compound & symmetry & case & functional & remark & result \\
\hline
intermetallic MoRu2 & - & (0001)-oriented film, thickness ~13 Å, Fe replacing the outermost Ru atoms & DFT (r2SCAN) & - & workfunction 4.4 eV \\
SrCa5Ag6 & P2/m & neutral Ca vacancy (site 2 of 3), 24-atom cell, from the pure elements & BLYP & doubtful: it includes the strain energy of another functional's geometry & formation energy 1.0 eV \\
SnGe3 & I-42d & (110) surface, 10.4 Å film, hydrogen-capped & DFT (LDA) & - & valence band maximum below the vacuum level 4.5 eV \\
Sc2Zr2O7 & C2/m & (110) surface, 15.8 Å film & r²SCAN+rVV10 & doubtful: it includes the strain energy of another functional's geometry & E_surf 0.9 J m-2 \\
monoclinic intermetallic Pt11In5 & P2/m, no. 10 & neutral platinum monovacancy (VPt) (site 1 of 7), 32-atom cell, Pt-rich growth conditions & hybrid DFT (HSE06) & doubtful: it includes the strain energy of another functional's geometry & formation energy 1.6 eV \\
rhombohedral B3N2As & R32, no. 155 & - & PET-OMat-S+D3(BJ) (machine-learned potential) & - & elastic constant C44 2.87 GPa; Voigt-Reuss-Hill Poisson ratio ν_VRH 0.227 \\
cubic intermetallic Ti6PtAu & Pm-3, no. 200 & gold-site copper (CuAu), 1 out of 4 & hybrid DFT (HSE06) & - & near-Fermi-level density of states (DOS, window half-width ≈ 0.4 eV) 0.774 states/eV per atom \\
orthorhombic Sr2GeO4 (strontium orthogermanate) & Fddd, no. 70 & (0 1 0) surface, 13.0 Å slab & optB86b-vdW & - & theoretical band-gap energy 2.5 eV \\
orthorhombic intermetallic CoPd7Pt & Imm2, no. 44 & - & OFR2 & - & near-Fermi-level density of states (DOS, window half-width ≈ 0.4 eV) 1.207 states/eV per atom; spin polarization around the Fermi energy -21.12 %; highest spin magnetic moment among all atomic sites 2.195 μB \\
tetragonal BeZn3Te4 (beryllium zinc telluride) & I-42m, no. 121 & (1 0 0) surface, 6.0 Å slab & hybrid DFT (HSE06) & - & E_surf 0.8 J m-2 \\
Sc2TaNbGe2 & P-4m2 & (001) surface, 22.1 Å film & r²SCAN+SOC & - & workfunction 2.6 eV \\
orthorhombic HgZnSe2 (mercury zinc selenide) & Pmn21, no. 31 & neutral zinc monovacancy (VZn), 32-atom simulation cell, with respect to the elemental phases & DFT (r2SCAN) & - & formation energy 3.2 eV \\